MoSeTe [No. 164], -1.2% biaxial strain in the (0001) plane
functional: LDA
calculated energy gap: 0.4 eV

SrMgS2 [P4/mmm]
functional: MACE-MPA-0 (machine-learned potential)
remark: without LO-TO splitting
maximum zone-center phonon frequency (no LO-TO splitting): 278 cm⁻¹

sodium yttrium bromide (Na₃YBr₆) [No. 225], at 2 GPa
functional: PET-MAD-S 1.6 (machine-learned potential)
volume per atom: 32 Å^3/atom

aluminum tantalate (AlTaO₄) [No. 119], -2% biaxial strain in the (001) plane
functional: PET-MAD-S 1.6 (machine-learned potential)
E_strained − E_unstrained: 11.33 meV/atom
average of the two in-plane principal stresses (tension taken as positive): -7.983 GPa